Calculated properties

Q: What does r2SCANh give for B4AsP3 in P-43m (remark: doubtful: it includes the strain energy of another functional's geometry)?
A: The enthalpy of mixing ΔH_mix from the F-43m end members BP and BAs is 12.17 meV/atom.

Task: estimate the DFT (PBEsol) result for Ta6W5Mo (010) in Immm (6.8 Å film).
Answer: DOS within ~0.2 eV of E_F 0.904 states/eV per atom

Task: estimate the PBEsol+DMFT result for NbWV2S8 in P3m1.
Answer: largest screened d-shell local moment in the paramagnetic phase 0.530 Bohr magnetons and maximum instantaneous local moment of a d shell 1.828 Bohr magnetons

Q: What does DFT (PBEsol) give for Cr3Ru (110) in P4/mmm (4.0 Å film) (remark: doubtful)?
A: The DOS within ~0.2 eV of E_F is 1.193 states/eV per atom, the spin polarization near the Fermi level is 25.79 % and the maximum site-projected spin moment is 1.275 Bohr magnetons.

Q: What does DFT (PBEsol) give for Au2Ni3Sn2 (0001) in R-3m (13.5 Å film)?
A: The DOS within ~0.2 eV of E_F is 0.483 states/eV per atom.

Task: estimate the HSE06 hybrid DFT result for the (001) surface of Al2V2O7 in C2/c (9.7 Å film).
Answer: maximum site-projected spin moment 0.869 Bohr magnetons

Task: estimate the HSE06 hybrid DFT result for Cl substituting for B (9-fold site) in Ti3B4 in C2/m (1 in 20).
Answer: DOS within ~0.4 eV of E_F 0.237 states/eV per atom

Q: What does r2SCAN+D3(BJ)-ATM give for CaCuAl (100) in Pnma (10.5 Å film)?
A: The work function φ is 3.92 eV.

Q: What does DFT (PBEsol) give for the Si(As) defect (site 1 of 3) in BaPt4As6 in C2/c (4.17% Si)?
A: The calculated E_gap (HOMO-LUMO) is 0.000 eV.

Q: What does PET-OMat-S (machine-learned potential) give for PdNi3 in C2/m?
A: The formation energy is 0.04 eV atom⁻¹.

Q: What does HISS give for K2PdTe2 (100) in Immm (8.0 Å film) (remark: doubtful: it includes the strain energy of another functional's geometry)?
A: The surface energy is 0.62 J/m².

Task: estimate the r2SCAN meta-GGA result for the neutral V(F) defect (site 1 of 2) in CsPd2F5 in C2/c (32-atom cell, from the pure elements) (remark: doubtful).
Answer: E_f 2.00 eV

Task: estimate the DFT (PBEsol) result for the neutral V(Te) defect in a sheet of TeAsCl (36-atom cell).
Answer: vertical height h between the lowest and highest atoms 3.269 Å, mean outward relaxation of the nearest neighbours around the defect -0.151 Å and maximum change in position of a host atom 0.479 Å

Task: estimate the HSE06 hybrid DFT result for NbRh2Zn (100) in I4/mmm (8.1 Å film).
Answer: DOS within ~0.2 eV of E_F 0.533 states/eV per atom

Task: estimate the r2SCAN meta-GGA result for the Ga(B) defect (site 3 of 3) in AlB6N7 in C2 (1 in 24).
Answer: unit cell dimension a 8.353 Å, b-axis lattice constant 3.763 Å, cell parameter along the c axis 5.979 Å, average distance from the dopant site to its 4 nearest neighbors 1.833 Å and relative change in volume per atom 2.738 %

Task: estimate the DFT (PBEsol) result for Cs2CeCl6 (111) in Fm-3m (6.1 Å film).
Answer: VBM depth below vacuum 7.05 eV